First-principles data

According to PBEsol, GaMo4S8 [F-43m] has a Mo spin magnetic moment m$_s$ of 0.15 μB.